SnCdEu (P63mc, #186) by r2SCAN meta-GGA -> m(Eu) 6.89 μB, m(Sn) -0.05 μB